Crystal & Symmetry & Method & Result \\
\hline
CsPbInCl$_{6}$ & P312 & GGA-PBEsol & energy of formation -1.4 eV per atom \\
K2HfTeO6 & Fm-3m & r2SCAN+D3(BJ) & volume 13 Å³ per atom \\
Hf4TiS6Se4 & P3m1 & PET-OMat-S+D3(BJ) (machine-learned potential) & volume 22 Å³ per atom \\
SrTi$_{2}$C$_{2}$ & I4/mmm & GGA-PBEsol & volume 16 Å³ per atom \\